Relaxed structures from a DFT study of interstitial As in B4C (Cm)

They can include metastable forms and reference structures, such as a clean host or a free molecule. Learned potentials proposed many of the starting structures, and made any amorphous part.

A periodic cell (AsB96C24, charge -1), relaxed in r2SCAN with forces of up to 0.48 eV/Å left:
121
Lattice="-4.8622 0 8.8409 -8.7521 -5.594 -0.0004 8.7521 -5.594 0.0004" pbc="T T T"
B -4.328 -8.365 0
B 0.904 -1.438 0.437
B 0.888 -9.717 0.458
B 0.86 -7.001 0.507
B -3.494 -6.904 0.534
B 5.246 -6.937 0.509
B -3.521 -4.207 0.549
B 5.268 -4.21 0.496
B 0.867 -4.144 0.495
B -0.553 -10.239 1.313
B -1.983 -9.263 1.326
B -1.988 -7.461 1.333
B -6.348 -6.472 1.27
B 2.365 -6.474 1.338
B -6.35 -4.662 1.282
B 2.37 -4.677 1.329
B -2.01 -3.685 1.344
B -1.999 -1.887 1.325
B -0.552 -0.912 1.315
B -4.942 -7.47 1.39
B 3.791 -7.455 1.405
B -0.579 -6.48 1.423
B -0.585 -4.664 1.415
B -4.953 -3.661 1.412
B 3.802 -3.685 1.396
B 0.98 -9.727 2.177
B 5.318 -4.192 2.229
B 0.987 -1.419 2.167
B 0.923 -7.009 2.265
B -3.439 -6.949 2.259
B 5.303 -6.946 2.252
B -3.458 -4.184 2.274
B 0.925 -4.145 2.259
B -8.635 -5.569 2.594
B -6.892 -5.578 2.693
B -2.567 -8.359 2.759
B 1.805 -5.576 2.778
B -2.585 -2.778 2.782
B -4.358 -8.384 2.86
B 0.013 -5.578 2.884
B -4.382 -2.766 2.887
C 5.373 -5.556 3.03
C 1.012 -8.405 3.085
C -3.315 -5.574 3.092
C 1.029 -2.745 3.085
B -0.331 -8.465 3.607
B -4.656 -5.562 3.562
B 4.061 -5.604 3.573
B -0.319 -2.743 3.602
C -6.003 -5.578 4.045
C -1.679 -8.316 4.079
C 2.728 -5.59 4.089
C -1.672 -2.834 4.076
As -9.358 -5.544 4.301
B -6.808 -8.352 4.394
C -5.066 -8.384 4.35
B 1.896 -8.405 4.414
B -2.44 -5.579 4.408
C -0.699 -5.587 4.378
B 6.108 -5.537 4.419
C -5.119 -2.784 4.372
B -1.809 -9.65 4.912
B -1.562 -6.986 4.929
B 2.751 -6.96 4.931
B -5.873 -6.947 4.915
B -5.944 -4.223 4.938
B -1.564 -4.178 4.919
B 2.812 -4.214 4.919
B -1.577 -1.57 5.075
B -4.431 -9.276 5.736
B -4.365 -7.497 5.729
B -0.044 -4.692 5.74
B -4.505 -1.895 5.721
B -3.162 -0.883 5.746
B -3.082 -10.272 5.842
B -2.982 -6.486 5.847
B -0.052 -6.487 5.753
B -3.007 -4.671 5.849
B -4.44 -3.695 5.752
B 1.39 -3.678 5.844
B -7.207 -7.482 5.903
B 1.349 -7.491 5.855
B -8.557 -4.844 5.931
B -7.351 -3.678 5.903
B -9.242 -7.363 6.398
C -8.091 -6.315 6.479
B -10.2 -4.199 6.645
B -5.702 -6.96 6.684
B -1.475 -7.005 6.68
B 2.866 -6.976 6.678
B -5.844 -4.238 6.707
B -1.491 -4.179 6.673
B 2.91 -4.208 6.667
B -1.987 -1.431 6.891
B -4.915 -8.39 7.18
B -0.607 -5.582 7.199
B -4.964 -2.799 7.199
B -6.675 -8.402 7.331
B -2.418 -5.579 7.326
B -11.265 -5.505 7.32
B -6.76 -2.795 7.341
B -9.47 -5.656 7.355
C -1.144 -2.788 7.436
C -1.317 -8.395 7.479
C -5.807 -5.62 7.522
C 3.019 -5.587 7.459
B -7.328 -5.781 7.686
B -2.641 -2.59 7.805
B -2.649 -8.383 7.966
B 1.684 -5.586 7.957
C -3.986 -8.354 8.47
C 0.352 -5.574 8.481
C -3.944 -2.822 8.453
C -8.501 -5.53 8.616
B -0.479 -8.373 8.823
C -7.452 -8.349 8.808
B -4.932 -5.575 8.824
C -3.157 -5.574 8.807
B 3.894 -5.576 8.763
C -11.913 -5.531 8.772
C -7.505 -2.792 8.817

A periodic cell (AsB96C24, charge +1), relaxed in r2SCAN with forces of up to 0.45 eV/Å left:
121
Lattice="-4.8622 0 8.8409 -8.7521 -5.594 -0.0004 8.7521 -5.594 0.0004" pbc="T T T"
B -4.336 -8.357 0.026
B 0.901 -9.725 0.45
B 0.945 -1.449 0.404
B 0.855 -7.001 0.511
B 5.247 -6.934 0.515
B 5.266 -4.216 0.51
B 0.885 -4.138 0.476
B -3.49 -6.905 0.552
B -3.514 -4.195 0.561
B -0.544 -10.254 1.301
B -1.977 -9.274 1.332
B -6.327 -6.478 1.269
B 2.367 -6.474 1.342
B -6.338 -4.664 1.285
B 2.373 -4.676 1.331
B -2.004 -3.677 1.344
B -1.993 -1.882 1.321
B -0.532 -0.932 1.288
B -4.936 -7.471 1.409
B -1.984 -7.464 1.35
B 3.794 -7.454 1.416
B -0.582 -6.471 1.422
B -0.582 -4.65 1.403
B -4.947 -3.66 1.423
B 3.803 -3.688 1.409
B 1.001 -1.432 2.145
B 0.982 -9.734 2.173
B 0.929 -4.142 2.245
B -3.434 -6.952 2.279
B 0.924 -6.999 2.259
B 5.309 -6.947 2.257
B -3.449 -4.185 2.285
B 5.32 -4.202 2.252
B -8.625 -5.59 2.572
B -6.887 -5.583 2.687
B -2.556 -8.373 2.779
B 1.793 -5.57 2.777
B -2.574 -2.774 2.787
B -4.356 -8.383 2.879
B 0.007 -5.57 2.884
B -4.378 -2.766 2.892
C 1.025 -8.403 3.068
C -3.321 -5.574 3.101
C 5.36 -5.574 3.064
C 1.045 -2.746 3.067
B 4.017 -5.583 3.53
B -0.31 -2.801 3.531
B -0.311 -8.371 3.569
B -4.668 -5.56 3.562
C -6.018 -5.581 4.047
C -1.645 -8.339 4.106
C 2.708 -5.575 4.09
C -1.641 -2.833 4.089
As -9.377 -5.61 4.271
B -6.819 -8.356 4.384
C -5.082 -8.384 4.362
B 1.897 -8.39 4.404
B -2.45 -5.581 4.412
C -0.712 -5.579 4.384
B 6.132 -5.556 4.427
C -5.123 -2.778 4.366
B -1.571 -6.988 4.945
B -5.917 -6.939 4.915
B 2.749 -6.947 4.926
B -5.962 -4.22 4.927
B -1.574 -4.181 4.924
B 2.796 -4.209 4.919
B -1.765 -9.651 4.964
B -1.654 -1.528 5.011
B -4.453 -9.278 5.745
B -4.407 -7.485 5.733
B -0.056 -4.7 5.747
B -4.463 -3.691 5.737
B -4.525 -1.901 5.72
B -0.061 -6.484 5.767
B 1.357 -3.688 5.847
B -3.161 -0.926 5.813
B -3.087 -10.275 5.855
B -7.27 -7.507 5.911
B 1.345 -7.476 5.852
B -3.005 -6.481 5.858
B -8.619 -4.771 5.892
B -3.024 -4.659 5.852
B -7.367 -3.656 5.885
B -9.076 -7.368 6.43
C -8.096 -6.21 6.513
B -1.477 -9.769 6.67
B -5.749 -6.959 6.705
B -1.487 -7.008 6.691
B 2.856 -6.97 6.675
B -5.863 -4.236 6.695
B -1.5 -4.188 6.681
B 2.889 -4.207 6.678
B -1.881 -1.433 6.756
B -4.936 -8.391 7.188
B -0.613 -5.588 7.218
B -4.986 -2.803 7.19
B -2.419 -5.591 7.345
B -11.219 -5.523 7.317
B -6.774 -2.793 7.34
B -6.693 -8.404 7.358
B -9.449 -5.622 7.372
C -1.126 -2.763 7.431
C -1.338 -8.39 7.501
C -5.791 -5.611 7.525
C 3.021 -5.587 7.458
B -7.286 -5.742 7.724
B -2.618 -2.808 7.652
B -2.667 -8.355 7.999
B 1.69 -5.593 7.973
C -3.903 -2.815 8.391
C -4.009 -8.353 8.473
C 0.352 -5.571 8.489
C -8.482 -5.523 8.634
B 3.917 -5.586 8.746
C -7.463 -8.356 8.826
B -0.48 -8.369 8.834
C -11.871 -5.556 8.768
B -4.917 -5.57 8.819
C -3.155 -5.577 8.813
C -7.51 -2.786 8.818

A periodic cell (AsB96C24, net moment 1 μB), relaxed in r2SCAN with forces of up to 0.45 eV/Å left:
121
Lattice="-4.8622 0 8.8409 -8.7521 -5.594 -0.0004 8.7521 -5.594 0.0004" pbc="T T T"
B -4.331 -8.36 0.013
B 0.928 -1.445 0.419
B 0.895 -9.723 0.456
B 0.857 -6.999 0.507
B -3.49 -6.904 0.544
B 5.248 -6.935 0.514
B 5.267 -4.213 0.505
B 0.875 -4.14 0.483
B -3.515 -4.201 0.559
B -0.548 -10.249 1.309
B -1.979 -9.27 1.329
B -1.985 -7.463 1.343
B -6.335 -6.476 1.271
B 2.366 -6.473 1.338
B -6.343 -4.664 1.287
B 2.372 -4.676 1.328
B -2.006 -3.68 1.347
B -1.995 -1.884 1.324
B -0.54 -0.924 1.3
B -4.937 -7.469 1.399
B 3.793 -7.455 1.412
B -0.581 -6.474 1.421
B -0.583 -4.656 1.408
B -4.949 -3.661 1.419
B 3.803 -3.685 1.402
B 0.98 -9.733 2.177
B 5.319 -4.197 2.243
B 0.928 -4.144 2.249
B 0.995 -1.427 2.155
B -3.434 -6.951 2.27
B 0.925 -7.002 2.259
B 5.307 -6.947 2.257
B -3.453 -4.184 2.282
B -8.629 -5.584 2.584
B -6.889 -5.582 2.692
B -2.559 -8.368 2.772
B 1.798 -5.572 2.776
B -2.579 -2.776 2.788
B -4.357 -8.382 2.87
B 0.01 -5.573 2.883
B -4.379 -2.766 2.89
C 1.024 -8.402 3.073
C -3.317 -5.574 3.098
C 5.365 -5.566 3.05
C 1.039 -2.747 3.075
B 4.033 -5.588 3.544
B -0.314 -8.399 3.581
B -4.661 -5.562 3.564
B -0.313 -2.781 3.562
C -6.01 -5.58 4.048
C -1.653 -8.334 4.095
C 2.715 -5.58 4.089
C -1.653 -2.835 4.085
As -9.365 -5.595 4.282
B -6.816 -8.354 4.392
C -5.075 -8.383 4.358
B 1.898 -8.394 4.408
B -2.445 -5.582 4.411
C -0.706 -5.584 4.381
B 6.121 -5.545 4.426
C -5.121 -2.778 4.368
B -1.779 -9.654 4.946
B -1.566 -6.99 4.939
B 2.748 -6.95 4.929
B -5.895 -6.943 4.918
B -5.955 -4.22 4.93
B -1.569 -4.182 4.923
B 2.804 -4.21 4.922
B -1.617 -1.553 5.053
B -4.441 -9.277 5.744
B -4.385 -7.493 5.733
B -0.05 -4.696 5.745
B -4.454 -3.691 5.742
B -4.519 -1.895 5.719
B -0.058 -6.484 5.761
B 1.372 -3.682 5.847
B -3.165 -0.903 5.78
B -3.083 -10.274 5.853
B -7.245 -7.487 5.91
B 1.346 -7.481 5.853
B -2.993 -6.486 5.853
B -8.598 -4.795 5.903
B -3.017 -4.665 5.85
B -7.362 -3.663 5.888
B -9.167 -7.374 6.392
C -8.101 -6.254 6.484
B -5.725 -6.959 6.693
B -1.482 -7.008 6.688
B 2.858 -6.971 6.677
B -10.213 -4.187 6.664
B -5.857 -4.236 6.698
B -1.499 -4.185 6.68
B 2.898 -4.206 6.673
B -1.944 -1.442 6.823
B -4.927 -8.389 7.185
B -0.611 -5.585 7.211
B -4.978 -2.801 7.193
B -6.686 -8.4 7.344
B -2.42 -5.586 7.336
B -11.234 -5.519 7.32
B -6.77 -2.794 7.34
B -9.445 -5.637 7.361
C -1.125 -2.772 7.43
C -1.329 -8.392 7.495
C -5.802 -5.614 7.521
C 3.02 -5.586 7.46
B -7.311 -5.76 7.7
B -2.63 -2.71 7.705
B -2.661 -8.369 7.984
B 1.687 -5.589 7.966
C -3.923 -2.819 8.419
C -4 -8.354 8.474
C 0.352 -5.573 8.487
C -8.49 -5.525 8.627
C -7.457 -8.353 8.818
B -0.479 -8.371 8.831
B -4.927 -5.571 8.819
C -3.157 -5.575 8.809
B 3.908 -5.582 8.755
C -11.888 -5.547 8.771
C -7.507 -2.788 8.819

A periodic cell (AsB96C24, charge +2, net moment 1 μB), relaxed in r2SCAN with forces of up to 0.57 eV/Å left:
121
Lattice="-4.8622 0 8.8409 -8.7521 -5.594 -0.0004 8.7521 -5.594 0.0004" pbc="T T T"
B -4.336 -8.37 0.026
B 0.944 -1.452 0.408
B 0.896 -9.726 0.458
B 0.854 -7.003 0.514
B -3.479 -6.932 0.549
B 5.251 -6.938 0.512
B -3.496 -4.205 0.529
B 5.264 -4.228 0.516
B 0.886 -4.141 0.48
B -0.548 -10.258 1.316
B -1.98 -9.283 1.341
B -6.325 -6.483 1.268
B 2.37 -6.479 1.341
B -6.335 -4.67 1.279
B 2.374 -4.68 1.331
B -1.999 -3.686 1.339
B -1.989 -1.891 1.319
B -0.532 -0.939 1.296
B -4.934 -7.475 1.405
B -1.982 -7.472 1.358
B 3.798 -7.462 1.41
B -0.581 -6.473 1.424
B -0.579 -4.652 1.404
B -4.941 -3.675 1.406
B 3.801 -3.695 1.412
B 1.007 -1.438 2.147
B 0.99 -9.735 2.179
B 0.932 -4.144 2.248
B -3.434 -6.957 2.279
B 0.927 -7 2.26
B 5.313 -6.958 2.254
B -3.443 -4.202 2.269
B 5.316 -4.208 2.26
B -8.607 -5.599 2.578
B -6.875 -5.585 2.688
B -2.56 -8.38 2.789
B 1.797 -5.571 2.777
B -2.577 -2.785 2.78
B -4.365 -8.381 2.882
B 0.01 -5.571 2.886
B -4.379 -2.778 2.881
C 1.033 -8.402 3.068
C -3.321 -5.579 3.094
C 5.375 -5.589 3.069
C 1.043 -2.745 3.072
B 4.025 -5.587 3.529
B -0.317 -2.824 3.514
B -0.306 -8.359 3.557
B -4.665 -5.562 3.565
C -1.636 -8.346 4.109
C -6.016 -5.577 4.054
C 2.713 -5.566 4.088
C -1.646 -2.836 4.086
As -9.356 -5.616 4.268
B -6.833 -8.353 4.392
C -5.096 -8.374 4.369
B 1.899 -8.38 4.402
B -2.451 -5.587 4.407
C -0.712 -5.582 4.385
B 6.141 -5.57 4.431
C -5.121 -2.778 4.361
B -1.57 -6.991 4.946
B -5.923 -6.93 4.924
B 2.755 -6.938 4.923
B -5.964 -4.214 4.925
B -1.576 -4.186 4.92
B 2.788 -4.204 4.923
B -1.733 -9.651 4.979
B -1.674 -1.545 5.02
B -4.461 -9.272 5.745
B -4.409 -7.483 5.735
B -0.059 -4.7 5.749
B -4.458 -3.683 5.729
B -4.524 -1.894 5.718
B -0.061 -6.482 5.768
B -3.027 -4.66 5.843
B -3.172 -0.909 5.821
B -3.085 -10.267 5.861
B -7.28 -7.493 5.943
B 1.352 -7.462 5.85
B -3.007 -6.48 5.855
B -8.675 -4.688 5.893
B 1.347 -3.687 5.852
B -7.366 -3.634 5.887
B -9.11 -7.366 6.368
C -8.135 -6.144 6.466
B -1.494 -9.753 6.692
B -5.75 -6.953 6.714
B -1.489 -7.006 6.691
B 2.861 -6.96 6.674
B -5.854 -4.22 6.686
B -1.505 -4.191 6.678
B 2.884 -4.202 6.684
B -1.888 -1.426 6.765
B -4.939 -8.387 7.194
B -0.615 -5.588 7.221
B -4.977 -2.794 7.186
B -2.422 -5.59 7.346
B -11.249 -5.525 7.318
B -6.766 -2.781 7.338
B -6.701 -8.398 7.373
B -9.475 -5.634 7.362
C -1.123 -2.759 7.422
C -1.346 -8.383 7.509
C -5.765 -5.593 7.515
C 3.02 -5.582 7.463
B -7.238 -5.693 7.69
B -2.6 -2.844 7.689
B -2.672 -8.343 8.018
B 1.687 -5.596 7.974
C -3.899 -2.815 8.393
C -4.017 -8.356 8.481
C 0.349 -5.577 8.49
C -8.463 -5.569 8.597
C -7.463 -8.367 8.836
B -0.473 -8.374 8.828
C -11.881 -5.559 8.773
B -4.908 -5.57 8.823
C -3.153 -5.58 8.815
B 3.908 -5.588 8.755
C -7.501 -2.788 8.811

A periodic cell (AsB96C24, charge -2, net moment 1 μB), relaxed in r2SCAN with forces of up to 0.41 eV/Å left:
121
Lattice="-4.8622 0 8.8409 -8.7521 -5.594 -0.0004 8.7521 -5.594 0.0004" pbc="T T T"
B -0.021 -11.178 0.025
B -4.324 -8.387 0.012
C -7.023 -5.589 0.006
B -4.349 -2.821 0.035
C -2.629 -2.79 0.002
B -3.458 -6.955 0.55
B 0.915 -7 0.509
B 5.296 -4.247 0.521
B 0.942 -4.12 0.456
B 0.876 -1.421 0.55
B 0.869 -9.742 0.56
B 5.27 -6.963 0.552
B -3.471 -4.243 0.556
B 2.426 -6.484 1.322
B 2.451 -4.667 1.274
B -1.963 -9.3 1.365
B -4.92 -7.474 1.438
B -1.944 -7.489 1.383
B 3.829 -7.495 1.439
B -6.375 -6.496 1.38
B -0.51 -6.462 1.396
B -6.378 -4.689 1.378
B -0.498 -4.621 1.351
B -1.959 -3.675 1.362
B 3.857 -3.697 1.411
B -1.981 -1.887 1.369
B -0.561 -10.279 1.461
B -4.928 -3.723 1.462
B -0.566 -0.901 1.458
B 1.025 -6.997 2.225
B 1.085 -4.09 2.164
B 0.919 -9.724 2.321
B -3.4 -6.98 2.294
B 5.322 -6.977 2.293
B -3.395 -4.228 2.301
B 5.338 -4.229 2.272
B 0.92 -1.439 2.328
B 0.149 -5.465 2.713
B 1.88 -5.546 2.734
B -2.535 -8.432 2.827
B -6.934 -5.582 2.81
B -2.541 -2.782 2.822
B -4.328 -8.386 2.892
B -8.728 -5.591 2.933
B -4.348 -2.803 2.916
C 0.973 -8.335 3.1
C -3.26 -5.613 3.118
C 5.445 -5.6 3.121
C 1.021 -2.825 3.123
B -4.591 -5.583 3.635
B 4.105 -5.589 3.602
B -0.394 -7.917 3.677
B -0.336 -3.324 3.654
C -5.953 -5.562 4.082
C 2.762 -5.555 4.1
C -1.647 -2.733 4.124
C -1.698 -8.558 4.157
C -0.684 -6.535 4.231
B -0.577 -4.974 4.17
C -5.041 -8.363 4.386
B 1.89 -8.38 4.399
B -6.779 -8.344 4.395
B -2.324 -5.659 4.406
C -9.448 -5.612 4.424
C -5.099 -2.778 4.396
B -2.446 -0.03 4.461
B -5.899 -6.912 4.942
B -5.937 -4.208 4.942
B -1.548 -1.429 4.947
B -1.561 -9.836 4.96
B -1.853 -7.261 5.048
B 2.783 -6.949 4.952
B 2.898 -4.174 4.956
B -1.804 -4.063 4.957
B -0.148 -6.822 5.721
B -4.353 -9.255 5.782
B -4.416 -7.454 5.769
B -8.797 -6.497 5.782
B -8.802 -4.715 5.787
B -4.452 -3.677 5.786
B -4.449 -1.884 5.773
B -2.978 -10.303 5.892
B 1.358 -7.558 5.902
B -7.325 -7.396 5.86
B -3.062 -6.492 5.886
As 0.256 -4.755 5.916
B -3.059 -4.66 5.902
B -7.375 -3.733 5.861
B 1.612 -3.488 5.941
B -3.001 -0.922 5.884
B -5.733 -9.766 6.721
B -5.82 -6.919 6.702
B 2.874 -6.939 6.707
B -10.227 -4.208 6.723
B -5.865 -4.198 6.697
B -1.477 -1.437 6.709
B -1.54 -7.076 6.763
B -1.584 -4.169 6.782
B -4.913 -8.342 7.226
B -9.354 -5.613 7.24
B -5.003 -2.767 7.219
B -2.494 -5.597 7.338
B -6.673 -8.314 7.383
B -0.81 -5.66 7.418
B -11.155 -5.613 7.362
B -6.774 -2.802 7.351
C -5.701 -5.56 7.512
C 3.014 -5.549 7.535
C -1.347 -8.461 7.586
C -1.325 -2.792 7.562
B 1.567 -5.571 7.73
B -2.676 -8.394 8.042
B -7.044 -5.577 7.995
B -2.685 -2.783 7.968
C -4.014 -8.374 8.53
C -8.377 -5.598 8.519
C 0.314 -5.635 8.531
C -4.022 -2.746 8.47
C -7.446 -8.381 8.839
B -4.831 -5.561 8.819
C -3.119 -5.573 8.793

A periodic cell (AsB96C24, charge +3), relaxed in r2SCAN with forces of up to 0.25 eV/Å left:
121
Lattice="-4.8622 0 8.8409 -8.7521 -5.594 -0.0004 8.7521 -5.594 0.0004" pbc="T T T"
B -4.336 -8.383 0.021
C -2.6 -8.38 0.001
B 0.944 -1.455 0.414
B 0.889 -9.728 0.469
B -3.468 -6.957 0.537
B 0.853 -7.005 0.517
B 5.254 -6.94 0.51
B -3.477 -4.21 0.49
B 5.263 -4.239 0.52
B 0.889 -4.142 0.485
B -0.552 -10.262 1.337
B -1.983 -9.292 1.35
B -6.32 -6.487 1.267
B 2.373 -6.484 1.339
B -6.333 -4.675 1.273
B 2.377 -4.685 1.332
B -1.991 -3.694 1.328
B -1.985 -1.897 1.319
B -0.531 -0.946 1.309
B -4.932 -7.479 1.396
B -1.98 -7.48 1.362
B 3.802 -7.469 1.406
B -0.581 -6.475 1.425
B -0.574 -4.655 1.405
B -4.934 -3.691 1.385
B 3.799 -3.7 1.412
B 0.999 -9.734 2.188
B -3.435 -4.222 2.248
B 1.016 -1.445 2.151
B -3.434 -6.961 2.274
B 0.93 -7.002 2.26
B 5.317 -6.968 2.252
B 5.312 -4.215 2.267
B 0.936 -4.149 2.253
B -8.583 -5.608 2.588
B -6.86 -5.586 2.689
B -2.567 -8.386 2.796
B 1.803 -5.574 2.778
B -2.579 -2.799 2.767
B -4.374 -8.378 2.884
B 0.014 -5.575 2.889
B -4.378 -2.794 2.87
C 1.038 -8.402 3.07
C -3.321 -5.586 3.086
C 5.398 -5.604 3.075
C 1.042 -2.747 3.077
B -0.305 -8.347 3.542
B 4.042 -5.59 3.533
B -0.326 -2.844 3.497
B -4.662 -5.563 3.569
C -1.632 -8.353 4.107
C -6.013 -5.573 4.061
C 2.724 -5.557 4.086
C -1.654 -2.844 4.079
As -9.322 -5.627 4.307
B -6.846 -8.351 4.398
C -5.111 -8.362 4.375
B 1.9 -8.371 4.403
B -2.452 -5.593 4.401
C -0.712 -5.585 4.384
B 6.156 -5.592 4.439
C -5.121 -2.78 4.354
B -1.57 -6.995 4.946
B -5.93 -6.922 4.933
B 2.76 -6.928 4.921
B -5.966 -4.207 4.924
B -1.581 -4.193 4.917
B 2.781 -4.2 4.925
B -1.704 -9.652 4.989
B -1.707 -1.569 5.027
B -4.468 -9.264 5.743
B -4.413 -7.479 5.738
B -4.453 -3.675 5.72
B -4.522 -1.888 5.713
B -0.061 -6.48 5.768
B -3.033 -4.662 5.836
B -0.064 -4.701 5.751
B -3.182 -0.894 5.829
B -3.086 -10.257 5.864
B 1.358 -7.445 5.852
B -3.011 -6.48 5.852
B -8.725 -4.598 5.916
B 1.337 -3.686 5.856
B -7.363 -3.61 5.897
B -7.293 -7.478 5.972
B -9.135 -7.379 6.318
C -8.187 -6.077 6.431
B -1.524 -9.731 6.709
B -1.492 -7.003 6.689
B -5.756 -6.948 6.723
B 2.869 -6.948 6.674
B -5.846 -4.204 6.681
B -1.511 -4.195 6.675
B 2.88 -4.198 6.688
B -1.889 -1.416 6.773
B -4.943 -8.383 7.2
B -0.618 -5.589 7.222
B -4.967 -2.785 7.182
B -2.426 -5.591 7.345
B -11.277 -5.53 7.322
B -6.754 -2.766 7.339
B -6.709 -8.395 7.386
B -9.506 -5.632 7.354
C -1.124 -2.755 7.411
C -1.356 -8.372 7.516
C -5.736 -5.577 7.508
C 3.02 -5.575 7.471
B -7.189 -5.654 7.655
B -2.588 -2.881 7.719
B -2.68 -8.329 8.037
B 1.683 -5.597 7.973
C -3.896 -2.814 8.395
C -4.027 -8.36 8.488
C -8.444 -5.613 8.549
C 0.346 -5.581 8.489
B -0.467 -8.374 8.819
C -11.891 -5.562 8.781
B -4.897 -5.569 8.827
C -3.15 -5.581 8.816
B 3.898 -5.589 8.769
C -7.493 -2.784 8.803

A periodic cell (AsB96C24, net moment 1 μB), relaxed in r2SCAN with forces of up to 0.28 eV/Å left:
121
Lattice="-4.8622 0 8.8409 -8.7521 -5.594 -0.0004 8.7521 -5.594 0.0004" pbc="T T T"
B -4.326 -8.383 0.016
C -2.593 -8.374 -0.001
B -8.737 -5.585 0.034
C -7.011 -5.589 0.008
B -4.353 -2.821 0.027
B 0.954 -4.125 0.436
B 0.915 -7.007 0.503
B -3.463 -6.947 0.548
B -3.476 -4.245 0.548
B 5.29 -4.226 0.536
B 0.87 -9.738 0.568
B 5.265 -6.973 0.551
B 0.875 -1.427 0.56
B 2.424 -6.487 1.317
B 2.457 -4.671 1.274
B -0.495 -4.613 1.309
B -1.96 -3.674 1.345
B -1.961 -9.293 1.368
B -4.924 -7.475 1.443
B -1.948 -7.481 1.375
B 3.824 -7.491 1.436
B -6.375 -6.498 1.383
B -0.514 -6.461 1.382
B -6.378 -4.687 1.38
B 3.856 -3.696 1.421
B -1.982 -1.885 1.365
B -0.557 -10.276 1.465
B -4.93 -3.719 1.458
B -0.563 -0.899 1.463
B 1.087 -4.091 2.144
B 1.018 -7 2.22
B 0.92 -9.725 2.327
B -3.402 -6.978 2.292
B 5.32 -6.97 2.291
B -3.398 -4.223 2.292
B 5.341 -4.224 2.282
B 0.919 -1.438 2.331
B 0.146 -5.451 2.662
B 1.875 -5.549 2.729
B -2.53 -8.419 2.825
B -6.942 -5.584 2.814
B -2.549 -2.78 2.811
B -4.325 -8.388 2.899
B -8.73 -5.589 2.936
B -4.35 -2.798 2.913
C 0.989 -8.336 3.102
C -3.278 -5.609 3.118
C 5.445 -5.597 3.118
C 1.024 -2.832 3.111
B -4.628 -5.578 3.575
B 4.103 -5.594 3.596
B -0.346 -3.32 3.584
B -0.352 -7.905 3.688
C -5.963 -5.571 4.086
C 2.755 -5.565 4.093
B -0.692 -4.997 4.059
C -1.65 -2.733 4.113
C -1.685 -8.532 4.153
C -0.612 -6.52 4.298
B -6.785 -8.362 4.391
C -5.042 -8.375 4.39
B 1.898 -8.375 4.405
C -9.446 -5.61 4.42
B -2.382 -5.632 4.423
C -5.094 -2.781 4.397
B -2.444 -0.025 4.454
B -5.903 -6.928 4.938
B -5.942 -4.211 4.939
B 2.89 -4.197 4.948
B -1.541 -1.423 4.942
B -1.552 -9.828 4.953
B 2.788 -6.947 4.955
B -1.838 -4.023 4.96
B -1.812 -7.261 5.053
B -4.369 -9.282 5.786
B -4.419 -7.482 5.773
B -0.098 -6.744 5.837
B -8.792 -6.498 5.781
B -8.798 -4.712 5.785
As 0.085 -4.628 5.811
B -4.459 -3.681 5.781
B -4.438 -1.888 5.77
B -2.978 -10.303 5.884
B 1.381 -7.547 5.918
B -7.333 -7.418 5.857
B -3.043 -6.502 5.911
B -3.066 -4.681 5.922
B -7.378 -3.725 5.861
B 1.602 -3.531 5.93
B -2.997 -0.923 5.877
B -5.773 -9.79 6.728
B 2.884 -6.959 6.711
B -5.825 -6.937 6.697
B -10.226 -4.206 6.715
B -5.865 -4.208 6.694
B -1.474 -1.43 6.705
B -1.557 -7.082 6.785
B -1.617 -4.145 6.796
B -4.931 -8.362 7.23
B -9.349 -5.609 7.236
B -4.991 -2.779 7.216
B -0.689 -5.685 7.322
B -6.697 -8.33 7.38
B -11.152 -5.609 7.357
B -2.446 -5.612 7.352
B -6.766 -2.812 7.352
C -5.702 -5.575 7.498
C 3.024 -5.574 7.545
C -1.36 -8.459 7.583
C -1.336 -2.782 7.571
B -7.043 -5.579 7.993
B -2.683 -2.712 8.013
B -2.686 -8.435 8.071
B 1.698 -5.626 8.069
C -4.029 -8.38 8.528
C -8.377 -5.596 8.516
C 0.337 -5.61 8.524
C -4.026 -2.744 8.472
B -4.822 -5.566 8.794
C -3.102 -5.579 8.79
C -7.493 -2.797 8.834
